Simulation summary

| Formula | Space group | System | Theory | Remark | Result |
|---|---|---|---|---|---|
| tetragonal Ca2Au2SeTeF2 | P4mm | - | hybrid DFT (HSE06) | without LO-TO splitting | highest phonon wavenumber at q = 0 (without LO–TO splitting) 287 cm⁻¹ |
| hexagonal SrIn5 | P6/mmm | - | DFT (PBEsol) | - | average volume per atom 27 Å³ per atom |
| trigonal NaLiBe2Bi2 | P-3m1 | - | DFT (r2SCAN) | doubtful | total (electronic + ionic) dielectric constant 17 |
| tetragonal Sc2AlN3 | I4/mmm | under biaxial strain of +2% in the (001) plane | TM | - | elastic strain energy 9.834 meV/atom; average in-plane normal stress (+ tensile, − compressive) 7.547 GPa |
| orthorhombic NiCuIn | Imma | lattice parameters set to NiAuIn values | DFT (r2SCAN) | - | average nearest-neighbor distance ⟨dNN⟩ 2.627 Å; mean distance between the copper site and the 10 closest atoms 2.866 Å |
| K6Au2IBr3 | C2 | - | hybrid DFT (HSE06) | - | lowest optical-branch frequency at the BZ center (negative for an imaginary mode) 33.05 cm⁻¹ |
| tetragonal Li2CaOSe | P4/mmm | - | hybrid DFT (HSE06) | - | calculated band-gap energy 3.7 eV |
| MAX-phase V2GeC | - | - | DFT (r2SCAN) | - | ΔEf -0.6 eV/atom |
| orthorhombic ZnTa2O6 | Imm2 | - | N12 | - | average high-frequency dielectric constant 5.479; directionally averaged long-wavelength refractive index 2.341 |
| cubic AgIn2 | Fm-3m | - | BEEF-vdW | - | lowest optical-branch frequency at the BZ center (negative for an imaginary mode) 91.98 cm⁻¹ |
| rhombohedral Ca2CdTeO6 | R3 | - | SevenNet-l3i5+D3(BJ) (machine-learned potential) | - | ΔEf -2.0 eV/atom |
| tetragonal Ta2NbW3 | P4/mmm | - | MS0 | - | average volume per atom 16 Å³ per atom |
| monoclinic CsSnF2Br | Cm | uniaxial strain ε = -0.75% along [010] | DFT (PBEsol) | - | total (electronic + ionic) dielectric constant 13 |
| orthorhombic ordered Ta0.25Nb0.75 | Cmcm | - | DFT (r2SCAN) | - | electron-phonon coupling constant λ 1.361; average distance an electron travels between collisions at room temperature 2.279 nm |
| cubic Mn2RuSi | F-43m | - | PBEsol+SOC | doubtful | magnetization M 0.5 μ_B/atom |
| theta-Ni2Si | P63/mmc | - | PET-OMat-S (machine-learned potential) | without LO-TO splitting | highest phonon wavenumber at q = 0 (without LO–TO splitting) 400 cm⁻¹ |
| orthorhombic Ca3PCl3 | Cmmm | - | RS-DDH | - | calculated band-gap energy 3.5 eV |
| cubic La6Sc2SO | Fm-3m | - | LAK | doubtful: it includes the strain energy of another functional's geometry | ΔEf -1.0 eV/atom |
| MgHf3P4 | Pm-3m | - | MACE-MPA-0 (machine-learned potential) | - | ΔEf -1.1 eV/atom |
| tetragonal ordered AlP0.8As0.2 | I-4m2 | - | DFT (PBEsol) | - | ΔEf -0.5 eV/atom |
| Fr2PbCl4 | I4/mmm | - | r²SCAN+SOC | - | ΔEf -1.8 eV/atom |
| tetragonal AgZnPO4 | I-4 | - | PBEsol+U | - | lowest optical-branch frequency at the BZ center (negative for an imaginary mode) 70.82 cm⁻¹; average high-frequency dielectric constant 3.154; directionally averaged long-wavelength refractive index 1.776; birefringence (ne − no) -0.011 |
| orthorhombic WTiV2C4 | Pmm2 | - | SevenNet-0 (machine-learned potential) | - | B0 308 GPa |
| tetragonal Ti3W2Al | P4/mmm | - | HISS | - | D(E) averaged from about 0.2 eV below to about 0.2 eV above EF 0.617 states/eV per atom |